r2SCAN meta-GGA predicts that VTaO4 [Cmmm] has a magnetic moment of 0.3 μB per atom.

DFT-LDA gives Ga₂AlP₂As [P3m1] an elastic stiffness c13 of 41.86 GPa, an elastic stiffness c33 of 171.0 GPa, an elastic stiffness c44 of 43.30 GPa, a Poisson's ratio νH in the Hill approximation of 0.254 and a Vickers hardness (empirical model) of 7.475 GPa.

GGA-PBE gives Pt₃S₂Se₄ [C2/m] a mean density of states in a window of roughly ±0.4 eV centred on EF of 0.206 states/eV per atom.

Experimentally, the (001) surface of NaCl (Fm-3m) has a surface energy of 0.3 J/m² ((001) face, extrapolated to 0 K, cleavage or contact angle). GGA-PBE gives the (0 0 1) B1 sodium chloride surface (8.4 Å film) (remark: doubtful: it includes the strain energy of another functional's geometry) an E_surf of 0.1 J m⁻².

r2SCAN meta-GGA predicts that the (100) surface of Mo2AsP [Pmn21] (6.5 Å film) has a mean density of states in a window of roughly ±0.2 eV centred on EF of 0.705 states/eV per atom.

GGA-PBE predicts that Sc₂In₂AlN₅ [Imm2] has a lowest optical-branch frequency at the BZ center (negative for an imaginary mode) of -178.8 cm⁻¹.

rev-vdW-DF2 gives the (0 1 0) In₂AlP₂As surface [Imm2] (12.4 Å film) an electron affinity χ of 4.2 eV.

r2SCAN meta-GGA gives the (112̄0) Mg₂Sb₃ surface [P3̄m1] (7.2 Å film) (remark: doubtful: it includes the strain energy of another functional's geometry) an E_surf of 0.4 J m⁻².

PBE0@PBE gives the (11-20) surface of MgZnO2 [P3m1] (4.9 Å film) an electron affinity χ of 2.9 eV.

GGA-PBEsol gives Sc4IrCuZn2 [R-3m] (remark: doubtful: the average over energy may be far from the value at the Fermi level itself, and can even change the other way) a mean density of states in a window of roughly ±0.4 eV centred on EF of 0.659 states/eV per atom.

GGA-PBE predicts that chalcopyrite magnesium germanium arsenide has a mean atomic volume of 26 Å^3/atom.

GGA-PBE gives the (1 0 0) InGa₂PAs₂ surface [Imm2] (6.1 Å film) an electron affinity χ of 4.6 eV.

GGA-PBEsol gives NaAgCo₂O₄ [C2/m] a ΘD (elastic) of 405.5 K.

PBE+D3(BJ) gives the (1 1 0) zinc-blende aluminum phosphide surface [F4̄3m] (3.9 Å film) an electron affinity χ of 3.7 eV.

GGA-PBE gives ZnCdIn₄O₈ [F4̄3m] a mass per unit volume of 6.525 g/cm3, a mean nearest-neighbour (NN) spacing of 2.158 angstrom, an a-axis length of 9.201 angstrom, an avg. distance from Cd to its 4 NNs of 2.198 angstrom and an avg. distance from Zn to its 4 NNs of 2.099 angstrom.

PET-OMat-S (machine-learned potential) gives CoCuAl₂ [P4/mmm] a mean atomic volume of 12 Å^3/atom.

Experiment gives Bi2Se3 (R-3m) a band gap of 0.28 eV (tetradymite type). HSE06@PBE predicts that α-bismuth selenide has a theoretical band gap Eg of 0.5 eV.

In experiments on TiC (Fm-3m), the mean surface energy is 1.19 J/m² (face). GGA-PBEsol predicts that the (1 1 0) B1 titanium carbide surface (10.7 Å film) (remark: doubtful: it includes the strain energy of another functional's geometry) has an E_surf of 3.9 J m⁻².

MACE-MPA-0 (machine-learned potential) predicts that the point defect Mg_Sr in cubic perovskite strontium titanate (1 in 7) has a ΔE_sub of 3.2 eV.

revPBE+D3(BJ) predicts that the (1 1 1) LuIn₃ surface [Pm3̄m] (5.2 Å film) (remark: doubtful: it includes the strain energy of another functional's geometry) has an E_surf of 1.2 J m⁻².

GGA-PBEsol gives the (110) surface of MnFePdNi [P4mm] (7.6 Å film) a mean nearest-neighbour (NN) spacing of 2.450 angstrom, a geometric slab thickness excluding atomic radii of 6.101 angstrom and a smallest interatomic separation of 2.362 angstrom.

r2SCAN+rVV10 gives NiPt₃Si₄ [Pm] a mean density of states in a window of roughly ±0.4 eV centred on EF of 0.258 states/eV per atom.

r2SCAN meta-GGA gives the (1 1 0) SnSiO₄ surface [C222₁] (10.2 Å film) an electron affinity χ of 5.5 eV.

GGA-PBE gives Ga2BP3 [Pm] a formation energy of -0.2 eV/atom.